## TaSrO3 (P4/mbm, no. 127)
N12 results
near-Fermi-level density of states (DOS, window half-width ≈ 0.4 eV): 0.241 states/eV per atom
shear modulus (VRH average): 87.03 GPa
Young's modulus E in the Hill approximation: 226.0 GPa
C11: 271.6 GPa
C12: 145.4 GPa
C13: 112.1 GPa

## V3PtS3Se5 (P3m1)
rev-vdW-DF2 results
near-Fermi-level density of states (DOS, window half-width ≈ 0.4 eV): 0.626 states/eV per atom
spin polarization near E_F: 44.39 %
largest local spin magnetic moment μ_spin: 1.073 μB

## La2AuAg3 (Pmm2)
HSE03 results
near-Fermi-level density of states (DOS, window half-width ≈ 0.4 eV): 0.644 states/eV per atom

## MoV (Pm-3m, no. 221), 1/1 superlattice
DFT (r2SCAN) results
near-Fermi-level density of states (DOS, window half-width ≈ 0.4 eV): 0.836 states/eV per atom
direction-averaged ω_p: 7.905 eV
orientationally averaged ρλ figure of merit: 6.164 10⁻¹⁶ Ω m²

## AuPdNb6 (Pm-3, no. 200)
hybrid DFT (HSE06) results
near-Fermi-level density of states (DOS, window half-width ≈ 0.4 eV): 0.873 states/eV per atom

## D019 SnNi3
HSE12 results
near-Fermi-level density of states (DOS, window half-width ≈ 0.4 eV): 0.309 states/eV per atom

## GaAlRh3Fe (I4/mmm, no. 139)
DFT (LDA) results
near-Fermi-level density of states (DOS, window half-width ≈ 0.4 eV): 0.569 states/eV per atom
spin polarization near E_F: -48.10 %
largest local spin magnetic moment μ_spin: 2.992 μB

## Ag2Cu2BiSb (P-4m2)
hybrid DFT (HSE06) results
near-Fermi-level density of states (DOS, window half-width ≈ 0.4 eV): 0.323 states/eV per atom
maximum zone-centre vibrational frequency of the computational cell: 176.8 cm⁻¹
enthalpy of mixing ΔH_mix from the F-43m end members AgCuSb and AgCuBi: -0.566 meV atom⁻¹

## Ti5TaAl2C4 (P-3m1)
r²SCAN+rVV10 results
near-Fermi-level density of states (DOS, window half-width ≈ 0.4 eV): 0.327 states/eV per atom

## GeSi5C5Sn (P3m1, no. 156), -0.8% biaxial strain parallel to (0001)
hybrid DFT (HSE06) results
near-Fermi-level density of states (DOS, window half-width ≈ 0.4 eV): 0.099 states/eV per atom

## AgTa2Cl12 (P-1, no. 2)
DFT (LDA) results
remark: doubtful: the average over energy may be far from the value at the Fermi level itself, and can even change the other way
near-Fermi-level density of states (DOS, window half-width ≈ 0.4 eV): 0.223 states/eV per atom

## Zn2Ag2Ca3P4 (P-3m1, no. 164)
r²SCAN+SOC results
near-Fermi-level density of states (DOS, window half-width ≈ 0.4 eV): 0.069 states/eV per atom

## NiIrWSi3 (Pmm2, no. 25)
rVV10 results
near-Fermi-level density of states (DOS, window half-width ≈ 0.4 eV): 0.563 states/eV per atom

## PtMgIn (F-43m)
DFT (PBEsol) results
near-Fermi-level density of states (DOS, window half-width ≈ 0.4 eV): 0.429 states/eV per atom
maximum zone-centre vibrational frequency of the computational cell: 242.3 cm⁻¹

## FeMnSi8 (Cmmm, no. 65)
DFT (PBEsol) results
near-Fermi-level density of states (DOS, window half-width ≈ 0.4 eV): 0.454 states/eV per atom
spin polarization near E_F: -5.07 %
shear modulus (VRH average): 80.52 GPa
Young's modulus E in the Hill approximation: 204.9 GPa
maximum zone-centre vibrational frequency of the computational cell: 446.2 cm⁻¹
largest local spin magnetic moment μ_spin: 0.283 μB

## FeCoSn4 (I422)
vdW-DF-C09 results
near-Fermi-level density of states (DOS, window half-width ≈ 0.4 eV): 0.784 states/eV per atom
spin polarization near E_F: -35.89 %
largest local spin magnetic moment μ_spin: 1.888 μB

## GaCo2FeC (P4/mmm, no. 123)
DFT (PBEsol) results
near-Fermi-level density of states (DOS, window half-width ≈ 0.4 eV): 0.888 states/eV per atom
spin polarization near E_F: -17.54 %
maximum zone-centre vibrational frequency of the computational cell: 816.8 cm⁻¹
largest local spin magnetic moment μ_spin: 0.411 μB

## WF5 (C2/c, no. 15)
rVV10 results
near-Fermi-level density of states (DOS, window half-width ≈ 0.4 eV): 0.592 states/eV per atom

## CuAu-ordered CuInS2 (P-4m2, no. 115), in the unit cell of YCuS2
DFT (PBEsol) results
near-Fermi-level density of states (DOS, window half-width ≈ 0.4 eV): 0.453 states/eV per atom

## CuSrSb (P63/mmc, no. 194)
rev-vdW-DF2 results
near-Fermi-level density of states (DOS, window half-width ≈ 0.4 eV): 0.236 states/eV per atom

## Sn5GeSi2C2 (Cm, no. 8)
HISS results
near-Fermi-level density of states (DOS, window half-width ≈ 0.4 eV): 0.032 states/eV per atom
enthalpy of mixing ΔH_mix from the Imm2 end members Sn5GeSi4 and Sn5GeC4: 83.73 meV atom⁻¹

## NiPt2Fe (C2/m, no. 12)
optB86b-vdW results
near-Fermi-level density of states (DOS, window half-width ≈ 0.4 eV): 1.100 states/eV per atom
spin polarization near E_F: -39.99 %
largest local spin magnetic moment μ_spin: 2.923 μB

## Cu2SrO3 (Pmmn, no. 59), -0.5% [001] uniaxial strain
HSE12s results
near-Fermi-level density of states (DOS, window half-width ≈ 0.4 eV): 0.239 states/eV per atom
total energy per atom referenced to zero strain: 0.116 meV atom⁻¹
longitudinal stress in uniaxial tension (+) or compression (−): -0.530 GPa

## Pt4Ru2Sc5Zr (I4/mmm, no. 139)
DFT (r2SCAN) results
near-Fermi-level density of states (DOS, window half-width ≈ 0.4 eV): 0.510 states/eV per atom
maximum zone-centre vibrational frequency of the computational cell: 322.3 cm⁻¹
enthalpy of mixing ΔH_mix from the P4/mmm end members Sc3RuPt2 and Zr3RuPt2: 19.47 meV atom⁻¹

## Al9LaSr2 (R-3m, no. 166), in the unit cell of Ca2LaAl9
hybrid DFT (HSE06) results
near-Fermi-level density of states (DOS, window half-width ≈ 0.4 eV): 0.370 states/eV per atom

## SiSe2 (Pa-3, no. 205)
DFT (r2SCAN) results
near-Fermi-level density of states (DOS, window half-width ≈ 0.4 eV): 0.359 states/eV per atom

## TaNbPd10 (C2/m)
DFT (LDA) results
near-Fermi-level density of states (DOS, window half-width ≈ 0.4 eV): 0.563 states/eV per atom

## ZnAlSn6Ca4 (P1, no. 1)
optB88-vdW results
near-Fermi-level density of states (DOS, window half-width ≈ 0.4 eV): 0.476 states/eV per atom

## Ca2Mn2Rh2As3P (C2)
DFT (r2SCAN) results
near-Fermi-level density of states (DOS, window half-width ≈ 0.4 eV): 0.503 states/eV per atom
maximum zone-centre vibrational frequency of the computational cell: 411.1 cm⁻¹
enthalpy of mixing ΔH_mix from the I-4m2 end members CaMnRhP2 and CaMnRhAs2: -0.320 meV atom⁻¹

## PtPdSr6Ba4 (C2/m, no. 12)
r²SCAN+SOC results
near-Fermi-level density of states (DOS, window half-width ≈ 0.4 eV): 0.965 states/eV per atom

## Ta (Im-3m)
DFT (PBEsol) results
near-Fermi-level density of states (DOS, window half-width ≈ 0.4 eV): 1.326 states/eV per atom
direction-averaged ω_p: 9.103 eV
orientationally averaged ρλ figure of merit: 4.122 10⁻¹⁶ Ω m²
experiment: plasma energy = 6.2 eV

## ZnSc2Cd (P4/mmm, no. 123)
hybrid DFT (HSE06) results
near-Fermi-level density of states (DOS, window half-width ≈ 0.4 eV): 0.552 states/eV per atom